Calculated properties

Calculations on Si3P2 (space group P2_1/m, No. 11) with r²SCAN yield an average electron effective mass of 0.39 m0.

With r2SCAN+rVV10, we obtain for KGeSb (space group P6_3mc, No. 186) an average electron effective mass of 0.23 m0.

Calculations on TlGe2IBr4 (space group I4/mcm, No. 140) with r²SCAN yield an average electron effective mass of 0.27 m0.

With r2SCAN+rVV10, we obtain for Mg5SiSb2 (space group R-3m) an average electron effective mass of 0.31 m0.

Calculations on SiPCl (space group P-3m1, No. 164) with r2SCAN+rVV10 yield an average electron effective mass of 0.34 m0.

With r2SCAN+rVV10, we obtain for Pb3SnS3I2 (space group P3m1) an average electron effective mass of 0.39 m0.

With r2SCAN+D4, we obtain for Al3SiCN3 (space group Pmn2_1, No. 31) an average electron effective mass of 0.52 m0.

With r²SCAN, we obtain for coesite (SiO2) (space group C2/c) an average electron effective mass of 0.48 m0. When SiO2 (amorphous) is measured, the electron mass is 0.5 m_e (film, tunnelling effective mass, thermally grown thin oxide, Fowler-Nordheim tunnelling).